First-principles data

| formula | symmetry | case | theory | remark | result |
|---|---|---|---|---|---|
| Ni + Au system (two neutral atoms in free space) | - | lowest-energy electronic state found | scalar-relativistic r²SCAN | - | E<sub>HOMO</sub> at R = 0.35 Å -1.78 eV; E<sub>HOMO</sub> at R = 0.4 Å -2.17 eV; E<sub>HOMO</sub> at R = 0.45 Å -2.71 eV; E<sub>HOMO</sub> at R = 0.5 Å -4.24 eV; E<sub>HOMO</sub> at R = 0.6 Å -5.74 eV; E<sub>HOMO</sub> at R = 0.7 Å -5.39 eV |
| α-cristobalite SiO<sub>2</sub>(101) surface with 4.9 single silanols/nm² | - | etch step (*NH)2(*O)SiF + HCl(g) → (*NH)2SiClF + *OH (HCl breaking the Si-O back bond; NH in place of two of the site's O neighbours), 1.63 nm² surface cell | rev-vdW-DF2//r²SCAN+rVV10 | not checked against measurements | pre-reaction adsorption energy (negative = favorable) -0.48 eV; ΔE (separated reactants → product) 0.38 eV; reaction energy from separated reactants to product at the most favorable site found 0.31 eV |
| ZnO | - | gallium substituting for zinc (GaZn), defects of charge +1 at 1 × 10²⁰ cm⁻³, no scattering by free electrons or holes | HSE06 (partly with r²SCAN force constants) + T-matrix and Boltzmann transport | the same calculation in r2SCAN missed its lab check on dopants that give free carriers; the defect's scattering is probably a little low | mean phonon-defect scattering rate τ⁻¹ at 1.5 THz from the force-constant perturbation V<sub>K</sub> alone 0.38 ns⁻¹; mean phonon-defect scattering rate τ⁻¹ at 2 THz from the force-constant perturbation V<sub>K</sub> alone 1.1 ns⁻¹; mean phonon-defect scattering rate τ⁻¹ at 3 THz from the force-constant perturbation V<sub>K</sub> alone 7.9 ns⁻¹; mean phonon-defect scattering rate τ⁻¹ at 4 THz from the force-constant perturbation V<sub>K</sub> alone 15 ns⁻¹ |
| the gas-phase ligand exchange GeH4 + SiH2Cl2 → GeH3Cl + SiH3Cl | - | - | transition-state theory with Eckart tunneling on PW6B95-D3(BJ)//ωB97X-D3(BJ) | not checked against measurements | log10 k at 100 °C (high-pressure limit, k in cm³ molecule⁻¹ s⁻¹) -37.5; log10 k at 200 °C (high-pressure limit, k in cm³ molecule⁻¹ s⁻¹) -32.2; log10 k at 300 °C (high-pressure limit, k in cm³ molecule⁻¹ s⁻¹) -28.7; log10 k at 400 °C (high-pressure limit, k in cm³ molecule⁻¹ s⁻¹) -26.2 |
| TiO<sub>2</sub> crystallized in the anatase phase | - | (100) film at +3% biaxial strain, space group Imma, the ideal anatase cell's axes, single domain at 0 K and fixed strain | DFT (LDA) | the same calculation in r2SCAN+rVV10 missed its lab check | isotropic average of the static dielectric tensor 59.1; out-of-plane static dielectric constant 41.4; static dielectric tensor component ε<sub>aa</sub> 41.4; zero-frequency dielectric constant for E ∥ b 108; static permittivity parallel to the c axis 27.6 |
| amorphous Al2O3 with 7.2 OH per nm² | - | reaction C8H17S* + H* → OctSH at a full inhibitor layer of 1-octanethiol (bound by OctSH + OH* → C8H17S* + H2O; 4.5 per nm²), 1.11 nm² cell | optB88-vdW//r²SCAN+rVV10 | r2SCAN+rVV10 missed its lab check on layers' densities and losses; one patch of a glass that a learned potential made; the saddle may be that of another motion; the slab has a lower form | reaction barrier 1.15 eV |
| freestanding (100)-oriented tetragonal Hf<sub>0.5</sub>Zr<sub>0.5</sub>O<sub>2</sub> (P42/nmc) thin film with a thickness of 12 cation layers | - | Miller indices referred to a 3.6 × 3.6 × 5.2 Å cell, alternating Hf and Zr planes, clean surface | r²SCAN+rVV10 | not checked against measurements; it may have no barrier to the lower form; only metastable | surface energy (mean of both faces) 1.8 J/m²; relative energy ΔE referenced to monoclinic P21/c bulk 441.0 meV per cation; energy relative to the most stable structure found for this film 25 meV per cation; absolute value of the vacuum-level discontinuity across the film 0.84 eV |
| an extra Mo atom in amorphous SiOCN with 11% H | - | charge +3, Fermi level at mid-gap, mean over cells' lowest sites | r²SCAN+rVV10 on r²SCAN geometries | not checked against measurements; the glass is a bond-switching model; the glass settled further in some cells | E<sub>sol</sub> vs. bulk Mo 7.74 eV; solution energy (atomic Mo reference) 1.76 eV |
| titanium-doped Hf<sub>0.5</sub>Zr<sub>0.5</sub>O<sub>2</sub> in the polar Pca2_1 phase, Ti on 18.8% of cation sites | - | zero stress, single Hf<sub>13</sub>Zr<sub>13</sub>Ti<sub>6</sub>O<sub>64</sub> SQS, homogeneous polarization switching via Pbcm, O ions crossing the cation planes | r²SCAN+rVV10 | - | cell volume per cation at the saddle point 31.88 Å^3; calculated VBM–CBM gap (at the transition state) 3.3 eV |
| the aqueous equilibrium [SnCl(OH)5]²⁻ + Cl⁻ + H⁺ ⇌ [SnCl2(OH)4]²⁻ + H2O | - | - | ωB97M-V/SMD//B3LYP-D4 with 12 explicit outer waters | not checked against measurements, and ωB97M-V/SMD's mean absolute error on binding constants is 1.8 log units | base-10 logarithm of the equilibrium constant at 25 °C 3.3; Δ<sub>r</sub>G° at 25 °C -18.7 kJ mol⁻¹ |
| AlN(10-10), with one F on each top Al and one H on each top N, after adsorbing 6.5 HF per nm² | - | removal of one surface atom as NH3(g), 0.93 nm² surface cell | r²SCAN+rVV10 | not checked against measurements; a rebuilt layer, which a real surface needn't reach; an upper bound | lowest-energy removal cost among the sites examined, any ligands taken off the surface 1.47 eV |
| F-terminated Si(100)-(2×1) (one F per dimer atom) | - | etch step F2(g) → F (on a further Si and a further Si) + F (on the site's neighbour Si), with the surface's Si-Si parted (the first reaction of F2 near the Si-Si dimer bond of (*O)2(*SiF)SiF; O inserted in two of its back bonds), 1.18 nm² surface cell | rev-vdW-DF2//r²SCAN+rVV10 | r2SCAN+rVV10 missed its lab check on barriers; another bond may react more easily | forward barrier from the adsorbed state 0.02 eV; ΔE‡ measured from the separated reactants -0.08 eV; reverse barrier 6.25 eV; effective activation energy E<sub>a</sub>,eff (greatest rise from any state to any later state) 0.02 eV |
| a-Ga-Zn-O (cation ratio Ga:Zn = 2:1) | - | Ga atom (neighbours O at 1.81, 1.82, 1.85 and 1.91 Å; nearest metal Zn at 3.08 Å; 3.66 Å from the defect) at an O vacancy (charge +1; the missing O was bonded to 1 Ga and 2 Zn; nearest metals Zn at 1.5 Å, Ga at 2.0 Å, Zn at 2.8 Å, Ga at 3.0 Å and Zn at 3.1 Å) | LAK on r²SCAN geometries | a learned potential made the glass; this form is never the stable one in HSE06 | s-like net spin within the atom's PAW radius 0.002 electrons; p-projected spin density integrated over the atomic PAW sphere 0.002 electrons; d-projected spin population within the atomic PAW sphere 0.001 electrons |
| metathesis reaction TaF<sub>5</sub> + SiH<sub>2</sub>I<sub>2</sub> → TaF<sub>4</sub>I + SiH<sub>2</sub>FI in the gas phase | - | - | r²SCAN-D4//ωB97X-D3(BJ) | not checked against measurements | enthalpic barrier at 298 K from infinitely separated reactants along the singlet reaction path 41.5 kJ mol⁻¹ |
| free-standing (010) slab of polar orthorhombic (Pca21) HfO<sub>2</sub> with 5 cation layers | - | bare slab, polar direction along c | r²SCAN+rVV10 | not checked against measurements; it may have no barrier to the lower form; only metastable | average cation Bader charge in cation layer 1 (counted from the surface with the higher vacuum level) 2.57 e; average cation Bader charge in cation layer 2 (counted from the surface with the higher vacuum level) 2.65 e; average cation Bader charge in cation layer 3 (counted from the surface with the higher vacuum level) 2.66 e; average cation Bader charge in cation layer 4 (counted from the surface with the higher vacuum level) 2.66 e; average cation Bader charge in cation layer 5 (counted from the surface with the higher vacuum level) 2.59 e |
| bare Ru(0001) slab | - | O atom (bonded to C and Hf, and to Ru of the surface; one of 3 alike) of intact adsorbed Hf(OMe)4, coverage = 0.99/nm2 | r²SCAN ΔSCF on r²SCAN+rVV10 geometries | not checked against measurements | core-level O 1s binding-energy shift (relative to O bonded to C and Hf in gaseous Hf(OMe)4, after adding the adsorbate-free surface's work function) -0.73 eV; initial-state part of the O 1s shift (relative to O bonded to C and Hf in gaseous Hf(OMe)4, after adding the adsorbate-free surface's work function) 1.87 eV; final-state (screening) part of the O 1s shift (relative to O bonded to C and Hf in gaseous Hf(OMe)4, after adding the adsorbate-free surface's work function) -2.60 eV |
| Ga<sub>2</sub>O<sub>3</sub> in the amorphous state | - | Ga atom (bonded to 4 O; 2.44 Å from the defect) at interstitial H (charge +1; as a hydroxyl; nearest metals Ga at 2.4 Å, Ga at 2.4 Å, Ga at 2.7 Å, Ga at 2.7 Å and Ga at 2.7 Å) | LAK on r²SCAN geometries | such values missed their lab check; a learned potential made the glass; the sign means little, as η is near 1 | ⁷¹Ga quadrupolar coupling constant C_Q -9.5 MHz |
| low-density a-InGaZnO<sub>4</sub> model with ρ = 5.24 g·cm⁻³ | - | Zn atom (bonded to 4 O; 2.14 Å from the defect) at an O vacancy holding one H (charge +1; as H on metal; the missing O was bonded to 1 Ga and 2 Zn; nearest metals Ga at 1.6 Å, Zn at 2.0 Å, Zn at 2.1 Å, Zn at 3.4 Å and Ga at 3.6 Å) | HSE06 on r²SCAN geometries | such values missed their lab check; a learned potential made the glass | C_Q(⁶⁷Zn) 30.2 MHz |
| reaction H<sub>3</sub>PO<sub>4</sub> + Si(OH)<sub>2</sub>(SiH<sub>3</sub>)<sub>2</sub> → Si(OH)<sub>2</sub>(SiH<sub>3</sub>)(OP(O)(OH)<sub>2</sub>) + SiH<sub>4</sub> in aqueous solution | - | undissociated solutes at 1 mol L⁻¹ in pure water, no explicit solvent molecules | r²SCAN-D4/SMD//B3LYP-D4 | checked against only a few measurements | Gibbs free energy of reaction at 25 °C -116.9 kJ mol⁻¹ |
| clean CoSi<sub>2</sub>(111) with the surface stacking sequence Si/Co/Si | - | I atom (bonded to Co and Si of the surface; one of 2 alike) of reacted SiH2I2 (split into SiH2 (on Co and Si) and 2 × I (on Co and Si)), coverage = 0.91/nm2 | r²SCAN on r²SCAN+rVV10 geometries | other products may be lower | ground-state q<sub>Bader</sub>(I) -0.27 e; net Bader charge of the core-ionized iodine atom, core-hole charge included 0.06 e; change in adsorbate Bader electron population from the ground state to the core-hole state (overestimates electron transfer) 0.75 |
| amorphous In-Ga-Zn oxide (In:Ga:Zn = 1:3:6) | - | O atom (bonded to 1 Ga and 2 Zn; 3.40 Å from the defect) at interstitial H (charge -1; as H on metal; nearest metals Zn at 1.7 Å, Zn at 1.7 Å, Zn at 2.9 Å, Ga at 3.0 Å and Zn at 3.3 Å) | DFT (r2SCAN) | not checked against measurements; a learned potential made the glass; usually not the lowest form at this charge; includes a lasting rearrangement of the glass; without the cell's charged background, about 0.2 eV higher per unit of positive charge; with the core hole its sign may differ | initial-state oxygen 1s core-electron binding energy minus its mean value in the film without defects -0.20 eV; ΔE<sub>B</sub>(O 1s, initial state) with respect to the same site in the defect-free cell 0.06 eV |
| 5-layer stack of WSe2 in AbA CaC AcA CaC AcA stacking | - | stacking notation starts at the bottom, capitals mark anions | rev-vdW-DF2 with spin-orbit coupling | not checked against measurements | valence band maximum at the K point with respect to the top-surface vacuum level -5.032 eV; layer 1 character of the valence-band maximum (bottom layer = 1) 99 %; layer 2 character of the valence-band maximum (bottom layer = 1) 1 %; layer 3 character of the valence-band maximum (bottom layer = 1) 0.00 %; layer 4 character of the valence-band maximum (bottom layer = 1) 0.00 %; layer 5 character of the valence-band maximum (bottom layer = 1) 0.00 % |
| reaction MoO2(acac)2(g) + 11 H2O2(g) → Mo(s) + 10 CO(g) + 18 H2O(g) | - | acac: acetylacetonate | CCSD(T) with measured sublimation enthalpies | - | Δ<sub>r</sub>H(298 K) -29.06 eV |
| amorphous In-Ga-Zn oxide (In:Ga:Zn = 3:1:2) | - | O atom (bonded to 2 In and 1 Ga; 3.16 Å from the defect) at an O vacancy (charge 0; the missing O was bonded to 3 In and 1 Zn; nearest metals Zn at 1.6 Å, In at 1.9 Å, In at 2.5 Å, In at 2.9 Å and In at 3.1 Å) | DFT (r2SCAN) | such values missed their lab check; a learned potential made the glass; it may ionize in a larger cell | electric quadrupole coupling constant C_Q of the O-17 nucleus 4.20 MHz; asymmetry η<sub>Q</sub> of the quadrupole coupling tensor 0.04 |
| N + Re system (two neutral atoms in free space) | - | lowest electronic state found, classical scattering, repulsive part of the potential, vs. center-of-mass energy | scalar-relativistic MP2 | not checked against measurements | cross section for momentum transfer at an energy of 100 eV 2.63 Å²; cross section for momentum transfer at an energy of 300 eV 1.66 Å²; cross section for momentum transfer at an energy of 1000 eV 0.861 Å²; cross section for momentum transfer at an energy of 3000 eV 0.413 Å² |
| a-InGaZnO (In:Ga:Zn = 2:1:3) | - | In atom (bonded to 6 O; to 5 O without the defect; 2.33 Å from the defect) at an O vacancy (charge +2; the missing O was bonded to 2 In, 1 Ga and 1 Zn; nearest metals In at 2.2 Å, Ga at 2.3 Å, In at 2.3 Å, Zn at 2.9 Å and Zn at 3.4 Å) | LAK on r²SCAN geometries | such values missed their lab check, which had only other elements; a learned potential made the glass; includes a lasting rearrangement of the glass | QCC C_Q for In-115 189 MHz |
| HCO* → CH* + O* step on the Si-terminated IrSi(011) slab (axes b < a < c) | - | - | RPBE//rev-vdW-DF2 | not checked against measurements | surface reaction energy ΔE, each adsorbate in its own cell 1.14 eV |
| wurtzite InN | P63mc | H on N's site, charge +2 | hybrid DFT (HSE06) | - | H–In distance to the 3 nearest In neighbors 2.28 Å; d(H–In) for the 4th nearest In atom 2.69 Å |
| Σ3 (111)[1-10] symmetric tilt grain boundary in bcc Nb | - | - | RPBE | not checked against measurements; a lower structure of the clean boundary exists | W<sub>sep</sub> 3.11 J/m² |
| polar orthorhombic (Pca21) ZrO<sub>2</sub> with 6.25% Ce on the cation sites, the dopants filling adjacent cation planes in turn, normal to the b axis | - | stress-free Zr<sub>30</sub>Ce<sub>2</sub>O<sub>64</sub> supercell, uniform polarization switching through the Pbcm phase, oxygen passing through the cation planes | DFT (r2SCAN) | not checked against measurements | ferroelectric switching barrier 144.5 meV per formula unit; energy of the switched state relative to the initial state, with the dopant sites unchanged -0.1 meV per formula unit; half the switched polarization along c 69.3 μC cm⁻² |
| V_O with 2 added H near the a-Al<sub>2</sub>O<sub>3</sub>/a-InGaZn<sub>4</sub>O<sub>7</sub> interface | - | 0.7 Å into the a-Al<sub>2</sub>O<sub>3</sub> from interface 1 | TASK | one site in one model; one charge is only metastable; the passivant doesn't stay bonded at the defect; includes a wider rearrangement of the stack; the same calculation in HSE06 missed its lab check | ε(+4/+3) − E<sub>VBM</sub>, a-InGaZn<sub>4</sub>O<sub>7</sub> 3.28 eV; ε(+3/+2) − E<sub>VBM</sub>, a-InGaZn<sub>4</sub>O<sub>7</sub> -0.02 eV |
| Te + Lu system (two neutral atoms in free space) | - | different orbitals for different spins, lowest state found | scalar-relativistic MP2 | unlike r2SCAN's | number of unpaired electrons (n<sub>α</sub> − n<sub>β</sub>) at r = 1 Å 1; number of unpaired electrons (n<sub>α</sub> − n<sub>β</sub>) at r = 1.3 Å 1 |